We ran transition-state theory with Eckart tunneling on ωB97M-V//ωB97X-D3(BJ) on the gas-phase ligand exchange WOCl4 + SiH3N(CH3)2 → WO(N(CH3)2)Cl3 + SiH3Cl (remark: not checked against measurements) and found that its log10(k_∞/cm³ molecule⁻¹ s⁻¹) at 100 °C is -19.1, its log10(k_∞/cm³ molecule⁻¹ s⁻¹) at 200 °C is -18.5, its log10(k_∞/cm³ molecule⁻¹ s⁻¹) at 300 °C is -18.1 and its log10(k_∞/cm³ molecule⁻¹ s⁻¹) at 400 °C is -17.8.
We ran transition-state theory on RPBE//r²SCAN+rVV10 on the reaction O-H* + GaMe3 → O-GaMe2* + CH4 (first ligand exchange) on rutile SnO₂(110), hydroxylated with 4.7 terminal OH/nm² and 4.7 bridging OH/nm² (1.29 nm² surface cell) (remark: r2SCAN+rVV10 missed its lab check on barriers; a higher saddle may lie on the way; sensitive to the slab's thickness) and found that its log₁₀ of the rate of crossing the barrier from the gas, per free site, in s⁻¹, at p = 1 Torr and T = 100 °C is -11.6, its log₁₀ of the rate of crossing the barrier from the gas, per free site, in s⁻¹, at p = 1 Torr and T = 200 °C is -9.2, its log₁₀ of the rate of crossing the barrier from the gas, per free site, in s⁻¹, at p = 1 Torr and T = 300 °C is -7.6 and its log₁₀ of the rate of crossing the barrier from the gas, per free site, in s⁻¹, at p = 1 Torr and T = 400 °C is -6.5.
We ran harmonic transition-state theory on optB88-vdW//rev-vdW-DF2 on SiF₂* dissociation to SiF* + F* at the (110) surface of tungsten (remark: the same calculation in rev-vdW-DF2 missed its lab check on barriers) and found that its log10 of the forward rate constant in s⁻¹ at 200 °C is 10.5, its log10 of the forward rate constant in s⁻¹ at 300 °C is 10.9, its log10 of the forward rate constant in s⁻¹ at 400 °C is 11.1, its common logarithm of the rate constant of the back reaction in s⁻¹ per site, at 300 °C and unit coverages is 7.4 and its log10 γ at 300 °C, γ = reaction probability per gas-surface collision is 0.0.
When a missing In atom complexed with the H interstitial in InGaZnO₄ (space group P2/m, no. 10) (Ga and Zn ordered in rows, charge -2, on the In site with 6 O at 2.15 to 2.21 Å, atom: O with 1 H at 0.98 Å, 1 Zn at 2.03 Å and 2 In at 2.23 Å, 1.0 Å from the defect) is calculated with HSE06 ΔSCF on r²SCAN geometries (remark: such values missed their lab check), the oxygen 1s core-electron binding energy minus its value at the same site in the defect-free lattice is 1.24 eV and the O 1s XPS chemical shift vs. the mean of all oxygen sites in the defect-free crystal is 1.00 eV.
We ran GGA-PBEsol on ZrO₂ in the polar orthorhombic Pca2_1 phase (biaxially strained (-2%) (001) film, monodomain state, direction 1 the long axis and direction 3 the polar axis, with P measured from fluorite) (remark: not checked against measurements) and found that its effective thin-film piezoelectric coefficient d33,f (substrate-clamped, along the surface normal) is -2.28 pm/V.
When the reaction N-H* + AlCl3 → N-AlCl2* + HCl (first ligand exchange) on α-cristobalite SiO2(101) with 4.9 NH2 per nm² (1.63 nm² cell) is calculated with ωB97M-V//r²SCAN+rVV10 with a CCSD(T) cluster correction (remark: r2SCAN+rVV10 missed its lab check on barriers; a higher saddle may lie on the way; the surface is metastable, as it has a lower form), the E_a (relative to the adsorbed state) is 1.22 eV, the transition-state energy relative to the separated reactants is -1.08 eV, the reverse activation energy from the adsorbed products is 0.23 eV and the E_a,overall incl. desorption (largest energy increase from any state to a later one) is 1.37 eV.
When trisilylamine adsorbed on Si(100)-(2×1), with one NH2 and one H on each dimer, and every NH2 on the same side of the row (coverage 0.85 per nm², intact) is calculated with rev-vdW-DF2//r²SCAN+rVV10 (remark: not checked against measurements), the adsorbate binding energy E_b (more negative = stronger binding) is -0.48 eV.
We ran r²SCAN on the (111) intrinsic stacking fault in InAs (space group F-43m, no. 216) (biaxially stretched by 2% in the plane, recurring with a period of 49 Å) (remark: not checked against measurements) and found that its calculated bandgap narrowing is 0.167 eV, its ΔE_VBM (E_VBM minus that of the perfect crystal) is 0.155 eV and its conduction band offset relative to the perfect crystal (positive upward) is -0.011 eV.